First-principles data

With HSE06 hybrid DFT, we obtain for Al_Si near the SiO2/Al0.25Ga0.75N polar-face interfaces (interface 2 between Al0.25Ga0.75N (N face, (000-1)) and amorphous SiO2, 1.3 Å into the SiO2, mixed site with 1 N and 3 O neighbours) (remark: one site in one model; this method missed its lab check) a transition level above valence band of Al0.25Ga0.75N (0/-1) of 0.81 eV, a transition level below conduction band of Al0.25Ga0.75N (0/-1) of 2.91 eV, a transition level above valence band of amorphous SiO2 (0/-1) of 1.67 eV and a transition level below conduction band of amorphous SiO2 (0/-1) of 5.80 eV. Calculations on the nitrogen vacancy with an added fluorine atom near the interface of Si3N4 deposited on the polar faces of Al0.25Ga0.75N (1.2 Å into amorphous Si3N4 from interface 1 (metal-polar Al0.25Ga0.75N(0001)/Si3N4)) with HSE06 hybrid DFT (remark: one site in one model; this method missed its lab check) yield a transition level above valence band of Al0.25Ga0.75N (+2/0) of 2.48 eV.